Computed values

Within r²SCAN, a nearest-neighbor Cl_C–B_C pair in 4H-SiC (space group P6_3mc, hexagonal) (4H polytype, charge -2, on the C site with 4 Si at 1.88 to 1.90 Å and the C site with 4 Si at 1.89 Å, atom: Si with 2 C at 1.84 Å, 1 B at 1.86 Å and 1 Cl at 2.23 Å, 1.9 Å from the defect) is found to have a ground-state partial charge on silicon from Bader analysis of 2.50 e.